First-principles data

Task: estimate the DFT (PBEsol) result for Sn_4 adsorbed on the (2×1) O/W(110) surface with 0.50 ML O in triply coordinated sites (lowest form found, unreacted with the surface) (remark: the same calculation in r2SCAN+rVV10 missed its lab check; a larger cell may hold a lower, longer shape; the flat form isn't level).
Answer: binding energy per atom against isolated adatoms (positive if bound) -0.09 eV, energy to detach one atom as an isolated adatom -0.40 eV and energy to split into adsorbed clusters of 2 and 2 atoms -0.52 eV

Task: estimate the r²SCAN+rVV10 result for Mn_2 on single-layer MoTe2 (lowest form found, unreacted with the surface) (remark: this method missed its lab check; an atom lies within the surface; includes the cost of raising sunken adatoms to the surface; rests on an intact structure that is metastable against reacting with the surface; its magnetic state differs between methods; the flat form isn't level).
Answer: binding energy per atom against isolated adatoms (positive if bound) -0.73 eV and energy to detach one atom as an isolated adatom -1.46 eV